First-principles data

amorphous InGaZnO4 of low density (4.75 g/cm³), O atom (bonded to 4 In; 2.72 Å from the defect) at an O vacancy holding one H (charge -1; as H on metal; the missing O was bonded to 3 In; nearest metals In at 2.0 Å, In at 2.6 Å, In at 2.9 Å, Zn at 3.1 Å and In at 3.6 Å) by LAK on r²SCAN geometries (remark: such values missed their lab check; a learned potential made the glass; metals trap two of the electrons, and in HSE06 such forms are almost never as stable as charge +1) => electric quadrupole coupling constant C_Q of the O-17 nucleus -2.29 MHz